{"compound": "ordered CdTe0.25S0.75", "space_group": "P-43m, cubic", "method": "LDA", "mixing energy relative to CdTe and CdS in the F-43m structure [meV per atom]": 30.48}
{"compound": "Cd2TeS", "space_group": "P-4m2", "method": "WC", "remark": "doubtful: it includes the strain energy of another functional's geometry", "mixing energy relative to CdTe and CdS in the F-43m structure [meV per atom]": 37.47}